First-principles data

compound	system	functional	result
activated complex in the gas-phase reaction between HfI4 and cyclic OSiH2OSiH2OSiH2 yielding Hf(OSiH2OSiH2OSiH2I)I3	singlet path; second reactant: a molecular model of a siloxane ring of three Si; surface modeled: silica	ωB97X-D3(BJ)	distance between the Si and I atoms of the bond being made 2.67 Å; MBO of the forming Si–I bond 0.69
formation of SiH2ISiH2I from SiH2I2 and SiH2 via gas-phase insertion	-	ωB97X-D3(BJ)	silicon–iodine distance across the broken bond in the product 3.80 Å; MBO of the broken Si–I bond in the product 0.03; Si-Si distance (new bond in the product) 2.31 Å; Si-Si Mayer bond order (new bond in the product) 0.93; length of the newly formed Si–I bond in the product 2.43 Å; Si–I Mayer bond order in the product (new bond) 1.12
gaseous SiI(NMe2)	name: (dimethylamido)iodosilicon	ωB97X-D3(BJ)	r(Si-I) 2.487 Å; r(Si-N) 1.704 Å; θ(I–Si–N) 103 degrees
TS of the ligand exchange TiI4(g) + SiCl4(g) → TiClI3(g) + SiCl3I(g)	on the singlet surface	ωB97X-D3(BJ)	distance between the Si and I atoms of the bond being made 2.66 Å; MBO of the forming Si–I bond 0.73
protonolysis reaction SiH(CH3)3(g) + HI(g) → SiHI(CH3)2(g) + CH4(g)	-	ωB97X-D3(BJ)	length of the new silicon–iodine bond in the first reaction product 2.44 Å; BO_Mayer(Si–I) of the new bond in product 1 1.09; Hirshfeld partial charge on the Si atom of the first product 0.33 e; new H–C bond length in the second product 1.10 Å; Mayer bond index for the H-C bond formed in the second product 1.00
protonolysis reaction SiH2I2(g) + HCl(g) → SiH2ClI(g) + HI(g)	-	ωB97X-D3(BJ)	length of the first reactant's silicon–iodine bond undergoing reaction 2.41 Å; Mayer bond order (MBO) of the reactive Si–I bond in the first reactant 1.18; Hirshfeld charge q_Si in reactant 1 0.24 e; H–Cl bond length (reacting bond, second reactant) 1.28 Å; BO_Mayer(H–Cl) of the reacting bond in reactant 2 0.99
activated complex in the gas-phase reaction between HfI4 and cyclic NHSiH2NHSiH2 yielding Hf(NHSiH2NHSiH2I)I3	singlet path; second reactant: a molecular model of a silazane ring of two Si; surface modeled: silicon nitride	ωB97X-D3(BJ)	distance between the Si and I atoms of the bond being made 2.79 Å; MBO of the forming Si–I bond 0.53